Computed values

r2SCAN predicts that ZnHg2MgSe4 in R3m (+2.4% axial strain along [0001] at fixed cross-section) has an energy relative to the unstrained cell of 4.238 meV/atom and a uniaxial stress, positive in tension of 2.079 GPa.
PBEsol gives AuZr in Pmma an electron-phonon coupling constant λ of 0.659 and an electrons' mean free path at 300 K of 2.826 nm.
r2SCAN predicts that AuKSe2 in P4/mbm has a mean electronic relative permittivity of 7.152 and a long-wavelength refractive index (mean over directions) of 2.674.
HSE06 predicts that Mo2WC3 in Cm has a density of states within about 0.2 eV of the Fermi level of 0.142 states/eV per atom.
PBEsol gives LaNa2KI6 in R3 an elastic constant C33 of 16.66 GPa, an elastic constant C44 of 4.76 GPa, a Poisson's ratio (Hill average) of 0.361, a longitudinal speed of sound in a polycrystal of 2.106 km/s, a transverse speed of sound in a polycrystal of 0.982 km/s and an elastic Debye temperature of 94.66 K.
LDA predicts that Ti2ZrScAs2 in I4mm (lattice fixed to that of ScZrTi2Sb2) has a density of states within about 0.2 eV of the Fermi level of 0.835 states/eV per atom.
HISS predicts that InBNAs in R3m (remark: doubtful) has a computed smallest direct gap of 0.541 eV.
GW (G₀W₀@PBEsol) gives TiSe2Br2 in C2/m (lattice fixed to that of ZrSe2Br2) a computed smallest direct gap of 1.787 eV.